At the GGA-PBEsol level, NiCuIn in I4mm shows a formation energy of -0.01 eV per atom.
At the AM05 level, tiemannite (mercury(II) selenide) shows a formation energy of -0.24 eV per atom. When it is measured, the formation enthalpy is -10.35 kcal/mol, or -0.2244 eV/atom (298 K).
At the GGA-PBEsol level, CaPbF6 (calcium hexafluoroplumbate(IV)) in Fm-3m shows a formation energy of -2.69 eV per atom.
According to GGA-PBE, Na2HgO2 in I4/mmm (remark: doubtful: it includes the strain energy of another functional's geometry) has a formation energy of -1.07 eV per atom.
At the MACE-MPA-0 (machine-learned potential) level, HfRuN in P3m1 shows a formation energy of -0.60 eV per atom.
According to GGA-PBEsol, B19 TiPt in Pmma has a formation energy of -0.95 eV per atom.
At the GGA-PBE level, Lu2InN3 in P-3m1 shows a formation energy of -1.13 eV per atom.
According to SCAN, TiSiC2 in R3m (remark: doubtful: it includes the strain energy of another functional's geometry) has a formation energy of -0.19 eV per atom.
According to SevenNet-l3i5 (machine-learned potential), Nb2CAs MAX phase has a formation energy of -0.66 eV per atom.
According to GGA-PBEsol, Hf2TiZrN4 in I-4m2 has a formation energy of -1.87 eV per atom.
At the revPBE level, Si2As2O in Cmc21 (remark: doubtful: it includes the strain energy of another functional's geometry) shows a formation energy of -0.64 eV per atom.
At the PET-MAD-S 1.6 (machine-learned potential) level, V2WCN2 in P3m1 shows a formation energy of -0.89 eV per atom.
According to r²SCAN, Hf2TaC2N in P-3m1 has a formation energy of -1.33 eV per atom.
According to GGA-PBEsol, VZr2CN2 in P3m1 has a formation energy of -1.36 eV per atom.
According to PET-OMAD-S (machine-learned potential), ordered LaAs0.25P0.75 in Pm-3m has a formation energy of -1.40 eV per atom.
According to r²SCAN, ScAuAl in P63mc has a formation energy of -0.81 eV per atom.
At the DFT-LDA level, RuNiSi2 in P4/mmm (remark: doubtful: it includes the strain energy of another functional's geometry) shows a formation energy of -0.51 eV per atom.
According to LAK, AlWCN in P3m1 (remark: doubtful: it includes the strain energy of another functional's geometry) has a formation energy of -0.30 eV per atom.
At the PET-OMAD-S (machine-learned potential) level, TaZr2C2N in P3m1 shows a formation energy of -1.18 eV per atom.
According to GGA-PBEsol, TiWCuNi in F-43m has a formation energy of 0.14 eV per atom.
According to r²SCAN, NiRhAl2 in P4/mmm has a formation energy of -0.91 eV per atom.
According to GGA-PBE, Nb2WCN2 in P-6m2 has a formation energy of -0.70 eV per atom.
According to GGA-PBE, MoPdSi2 in P4/mmm has a formation energy of -0.27 eV per atom.
At the PET-OMAD-S (machine-learned potential) level, NbWC in Pmn21 shows a formation energy of -0.35 eV per atom.